Simulation summary

When ZrCo2Al (#221) is calculated with HSE12s, the electronic DOS in a window of about ±0.4 eV centered on the Fermi energy is 0.338 states/eV per atom, the spin polarization near E_F is 7.35 % and the highest spin magnetic moment among all atomic sites is 1.866 μB.
We ran MS1 on W substituting for In (W_{In}) in beta-W-type Nb3In (1 in 8) and found that its electronic DOS in a window of about ±0.4 eV centered on the Fermi energy is 1.119 states/eV per atom.
We ran vdW-DF3-opt1 on neutral W on the Ta site (W_{Ta}) (site 3 of 3) in Ti5Ta5W2 (#12) (36-atom cell) and found that its electronic DOS in a window of about ±0.4 eV centered on the Fermi energy is 1.361 states/eV per atom.
When Pt5PdSe12 (#12) is calculated with vdW-DF, the electronic DOS in a window of about ±0.4 eV centered on the Fermi energy is 0.209 states/eV per atom.
When neutral Rh on the Au site (Rh_{Au}) (site 2 of 2) in YRhAu2 (#119) (32-atom cell) is calculated with DFT (r2SCAN), the electronic DOS in a window of about ±0.4 eV centered on the Fermi energy is 0.503 states/eV per atom.
We ran r²SCAN+rVV10 on Ta8V8Fe5Co3 (#89) and found that its electronic DOS in a window of about ±0.4 eV centered on the Fermi energy is 1.130 states/eV per atom and its mixing energy relative to TaVCo and TaVFe in the P4/nbm structure is -1.075 meV/atom.
We ran DFT-PBEsol on MgSc2Ge2 (#127) and found that its electronic DOS in a window of about ±0.4 eV centered on the Fermi energy is 0.387 states/eV per atom.
We ran HISS on a neutral missing Ti atom (v_{Ti}) (15-fold site) in Ti3GeN (#63) (30-atom cell) and found that its electronic DOS in a window of about ±0.4 eV centered on the Fermi energy is 0.417 states/eV per atom.
When Ag substituting for Ni (Ag_{Ni}) (site 5 of 5) in Co2Pd7Ni5 (#156) (6.67% Ag) is calculated with r²SCAN+rVV10, the electronic DOS in a window of about ±0.4 eV centered on the Fermi energy is 1.025 states/eV per atom, the spin polarization near E_F is -63.99 %, the net spin magnetic moment per cell is 30.08 μB and the highest spin magnetic moment among all atomic sites is 2.207 μB.
We ran DFT-PBEsol on a neutral missing Mo atom (v_{Mo}) (next to 2 Mo, 2 Nb and 4 W) in NbW2Mo5 (#139) (32-atom cell) and found that its electronic DOS in a window of about ±0.4 eV centered on the Fermi energy is 0.567 states/eV per atom.
We ran DFT-PBEsol on neutral Ni on the Co site (Ni_{Co}) in CoNi4Cu3 (#10) (32-atom cell) and found that its electronic DOS in a window of about ±0.4 eV centered on the Fermi energy is 1.264 states/eV per atom, its spin polarization near E_F is -44.78 %, its net spin magnetic moment per cell is 11.6 μB and its highest spin magnetic moment among all atomic sites is 1.754 μB.
We ran hybrid DFT (HSE06) on Ge substituting for Si (site 3 of 3) in Ca2PtPd3Si4 (C222) (1 in 12) and found that its electronic DOS in a window of about ±0.4 eV centered on the Fermi energy is 0.336 states/eV per atom.
When Zr substituting for Ca (Zr_{Ca}) in CaAg2 (#74) (1 in 8) is calculated with DFT-PBEsol, the electronic DOS in a window of about ±0.4 eV centered on the Fermi energy is 0.534 states/eV per atom.
We ran DFT-PBEsol on the neutral Mg self-interstitial (Mg_{i}) in Mg4Pd5Bi4 (#160) (52-atom cell) and found that its electronic DOS in a window of about ±0.4 eV centered on the Fermi energy is 0.336 states/eV per atom.
When corundum-type Ti2O3 is calculated with vdW-DF3-opt2 (remark: doubtful: the average over energy may be far from the value at the Fermi level itself, and can even change the other way), the electronic DOS in a window of about ±0.4 eV centered on the Fermi energy is 0.585 states/eV per atom.
We ran r²SCAN+SOC on a neutral missing Ir atom (v_{Ir}) (4-fold site) in Y2Ir3CoGa4 (#115) (30-atom cell) and found that its electronic DOS in a window of about ±0.4 eV centered on the Fermi energy is 0.562 states/eV per atom.